Compound, Space group, System, measured, Theory, Result
Rh₂TlAs₂, I4/mmm, -, -, GGA-PBEsol, density 9.12 g/cm3; energy relative to competing phases 67 meV per atom; density of states at the Fermi level 0.29 per eV per atom
BeAl₂SiN₄, Pc, -, -, r²SCAN, density 3.27 g/cm3; energy relative to competing phases 19 meV per atom; cohesive energy per atom 5.85 eV/atom
Cd₄Al₆Te₁₃, I4̄3m, -, -, r²SCAN+rVV10, density 4.39 g/cm3; energy relative to competing phases 178 meV per atom; cohesive energy per atom 3.00 eV/atom
MgZr₁₂C₈O₈, R3̄m, -, -, r²SCAN, density 5.78 g/cm3; energy relative to competing phases 121 meV per atom; cohesive energy per atom 7.32 eV/atom; density of states at the Fermi level 0.09 per eV per atom
Sc₁₂V₈C₁₉, R3̄m, -, -, r²SCAN, density 4.41 g/cm3; energy relative to competing phases 11 meV per atom; cohesive energy per atom 6.54 eV/atom; density of states at the Fermi level 0.31 per eV per atom
In₂Si₂O₇, P2₁/c, -, "In2Si2O7 (C2/m): density = 5112 kg/m³, or 5.112 g/cm³", r²SCAN, density 5.06 g/cm3; energy relative to competing phases -21 meV per atom; cohesive energy per atom 5.60 eV/atom
Cs₂MgTe₂, Ibam, -, -, r²SCAN+rVV10, density 4.10 g/cm3; energy relative to competing phases -32 meV per atom; cohesive energy per atom 2.97 eV/atom
Zr3C2Sb2, P-3m1, -, -, r²SCAN, density 6.36 g/cm3; energy relative to competing phases 42 meV per atom; cohesive energy per atom 6.15 eV/atom; density of states at the Fermi level 0.18 per eV per atom
PtIn7V7O28(SO4), P1, -, -, r²SCANh, density 4.91 g/cm3; energy relative to competing phases 25 meV per atom
ErGaO3, P63cm, -, -, r²SCAN, density 7.87 g/cm3; energy relative to competing phases 20 meV per atom
Pd₄Pt₄BiS, I4/mmm, -, -, r²SCAN, density 14.23 g/cm3; energy relative to competing phases 103 meV per atom; cohesive energy per atom 4.55 eV/atom; density of states at the Fermi level 0.72 per eV per atom
MnTaO₃, R3̄, -, -, r²SCAN, density 8.13 g/cm3; energy relative to competing phases 197 meV per atom; cohesive energy per atom 6.35 eV/atom; density of states at the Fermi level 0.03 per eV per atom
La8Bi7IO32, P1, no spin, -, r²SCAN, density 7.44 g/cm3; cohesive energy per atom 5.01 eV/atom
CaCuSbS₃, Pmn2₁, -, -, r²SCAN+rVV10, density 4.14 g/cm3; energy relative to competing phases 48 meV per atom; cohesive energy per atom 4.06 eV/atom
Si(CN2)2, I4122, -, -, r²SCAN, density 0.67 g/cm3; energy relative to competing phases 274 meV per atom; cohesive energy per atom 5.74 eV/atom
TiTaCr₂C₃, Cm, -, -, GGA-PBEsol, density 8.38 g/cm3; energy relative to competing phases 31 meV per atom; density of states at the Fermi level 0.49 per eV per atom
Sc₁₄Se₆S₁₅, P2₁/m, -, -, r²SCAN+rVV10, density 3.45 g/cm3; energy relative to competing phases 50 meV per atom; cohesive energy per atom 5.56 eV/atom
InMo2O4, P-1, -, -, r²SCAN, density 5.93 g/cm3; cohesive energy per atom 5.31 eV/atom
RbBO₂, R3̄c, -, -, r²SCAN, density 3.30 g/cm3; energy relative to competing phases -51 meV per atom; cohesive energy per atom 5.60 eV/atom
Co₂MnGe, Fm3̄m, -, -, r²SCAN, density 8.88 g/cm3; energy relative to competing phases -44 meV per atom; cohesive energy per atom 4.40 eV/atom; density of states at the Fermi level 0.31 per eV per atom
Sc₂TaC₂Br, P6₃/mmc, -, -, r²SCAN, density 7.14 g/cm3; energy relative to competing phases 19 meV per atom; cohesive energy per atom 6.50 eV/atom; density of states at the Fermi level 0.23 per eV per atom
Ba2Sr3V3O13, P-1, -, -, r²SCAN+U, density 4.44 g/cm3; energy relative to competing phases 4 meV per atom
NaLi₅Co₈Al₁₀, P4mm, -, -, r²SCAN, density 3.85 g/cm3; energy relative to competing phases 44 meV per atom; cohesive energy per atom 3.80 eV/atom; density of states at the Fermi level 0.30 per eV per atom
InGaW₃O₁₂, P2₁3, -, -, GGA-PBEsol, density 4.96 g/cm3; energy relative to competing phases 57 meV per atom